DFT results

Q: What does PBEsol (partly with r2SCAN force constants) + T-matrix and Boltzmann transport give for interstitial Ni in 4H-silicon carbide (space group P6₃mc) (4H, q = +1, S = 1/2, phonon–free-carrier scattering neglected, isotropic average) (remark: the same calculation in r2SCAN missed its lab check on dopants that give free carriers; the defect's scattering is probably a little low; leaves out scattering by the defect's spin or reorientation; rough, as its electronic state depends on the k-points; sensitive to a small gap between the defect's levels)?
A: The lattice thermal conductivity (LTC) with 1 × 10^17 defects/cm^3 at T = 300 K is 422 W/(m·K), the κ_lat(300 K) at a defect concentration of 1×10¹⁸ cm⁻³ is 397 W/(m·K), the κL at 300 K with 1 × 10¹⁹ defects/cm³ is 308 W/(m·K) and the kph (300 K, defect conc. 1e20 cm⁻³) is 168 W/(m·K).